Formula; Symmetry; System; Theory; Remark; Log10 of the vacancies per host atom needed to trap half of the F (100 °C); Log10 of the vacancies per host atom needed to trap half of the F (400 °C); Log10 of the vacancies per host atom needed to trap half of the F (800 °C)
titanium aluminide; P4/mmm; V_Al–F complex; r2SCAN+rVV10 on rescaled r2SCAN geometries; "not checked against measurements; run without spin, though r2SCAN would give the crystal moments"; -27.9; -15.7; -10.0
zirconium nitride; Fm-3m; V_Zr–F complex; RPBE on rescaled r2SCAN geometries; not checked against measurements; -20.4; -11.8; -7.9